DFT results

compound & method & shortest Al–Ni bond length between adsorbate and surface [angstrom] & shortest bond between an Al atom of the adsorbate and an Al atom of the surface [angstrom] & shortest F–Al bond length between adsorbate and surface [angstrom] & shortest H–Ni bond length between adsorbate and surface [angstrom] & Al-F bond length of the adsorbed species [angstrom] & length of the longest Al-H bond within the adsorbed species [angstrom] \\
\hline
AlH2F adsorbed on Al/Ni-terminated NiAl(110) & rev-vdW-DF2 & 2.44 & 2.76 & 1.91 & 1.56 & 1.82 & 1.86 \\